Computed values

| formula | symmetry | system | theory | result |
|---|---|---|---|---|
| tetragonal lithium indate | - | -1% uniaxial strain along [001] | GGA-PBEsol | lowest optical phonon at the zone centre (negative if imaginary) 132.7 cm⁻¹ |
| HfAg3C | Pm-3m | - | DFT-LDA | lowest optical phonon at the zone centre (negative if imaginary) -33.67 cm⁻¹ |
| ordered Ge0.75Si0.25O2 | P2 | - | GGA-PBE | lowest optical phonon at the zone centre (negative if imaginary) 187.6 cm⁻¹; mean electronic relative permittivity 4.345; long-wavelength refractive index (mean over directions) 2.084 |
| ordered Hf0.5Zr0.5N | P4/mmm | - | rev-vdW-DF2 | lowest optical phonon at the zone centre (negative if imaginary) 174.6 cm⁻¹ |
| sodium monoxide (Na2O) | Pn-3m | on the lattice of Ag2O | PET-OMAD-S (machine-learned potential) | lowest optical phonon at the zone centre (negative if imaginary) -142.4 cm⁻¹ |
| ordered AlP0.5As0.25Sb0.25 | Cm | - | GGA-PBEsol | lowest optical phonon at the zone centre (negative if imaginary) 61.36 cm⁻¹ |
| hexagonal InGaO3 | P63/mmc | +3% uniaxial strain along [0001] | GGA-PBEsol | lowest optical phonon at the zone centre (negative if imaginary) 79.87 cm⁻¹; mean electronic relative permittivity 4.609; long-wavelength refractive index (mean over directions) 2.147 |
| aluminium antimonide (AlSb) | F-43m | +2.4% biaxial strain in the (111) plane, other dimensions held | GGA-PBEsol | lowest optical phonon at the zone centre (negative if imaginary) 293.1 cm⁻¹ |